DFT results

## isolated Cr adatom at the A step of stepped Ru(0001) (square microfacet)
transition-state theory on r2SCAN+rVV10 with PBEsol's prefactor results
remark: this method missed its lab check on barriers; the program warned about an electronic state; functionals disagree on its spin; the slab's magnetism may be an artefact
hop frequency per pathway for crossing the descending step at 25 °C: 190000 s⁻¹
hop frequency per pathway for crossing the descending step at 100 °C: 6.7e+06 s⁻¹
hop frequency per pathway for crossing the descending step at 250 °C: 3.9e+08 s⁻¹
hop frequency per pathway for crossing the descending step at 400 °C: 3.8e+09 s⁻¹

## isolated Al adatom at the B-type step (triangular microfacet) on Re(0001)
transition-state theory on RPBE with r2SCAN+rVV10's prefactor results
remark: the same calculation in r2SCAN+rVV10 missed its lab check on barriers
hop frequency per pathway for crossing the descending step at 25 °C: 410000 s⁻¹
hop frequency per pathway for crossing the descending step at 100 °C: 1.1e+07 s⁻¹
hop frequency per pathway for crossing the descending step at 250 °C: 4.3e+08 s⁻¹
hop frequency per pathway for crossing the descending step at 400 °C: 3.3e+09 s⁻¹